Computed values

We ran r²SCAN on the (100) surface of K2CdSbH in P21/m (14.1 Å film) and found that its surface energy is 0.16 J/m².